DFT results

## amorphous phase of InGaZnO₄ (270 K/ps quench), Zn atom (bonded to 4 O; 1.94 Å from the defect) at an O vacancy (charge +2; the missing O was bonded to 2 In and 2 Zn; nearest metals Zn at 1.6 Å, Zn at 1.9 Å, In at 2.5 Å, In at 2.6 Å and Ga at 3.0 Å)
LAK on r2SCAN geometries results
remark: such values missed their lab check; a learned potential made the glass; includes a lasting rearrangement of the glass
QCC C_Q for Zn-67: 21.1 MHz